Calculated properties

When ordered In0.75Al0.25As [No. 156] ((0001) biaxial strain, ε∥ = +1.5%, ε⊥ = 0) is calculated with r²SCAN+D3(BJ)-ATM, the energy difference ΔE with respect to the unstrained lattice is 5.568 meV/atom and the mean in-plane stress σ∥ (positive = tensile) is 2.153 GPa.
We ran DD-RSH-CAM on ordered Mg0.75Hg0.25S [No. 215] (under 3 GPa) and found that its theoretical energy gap is 3.7 eV.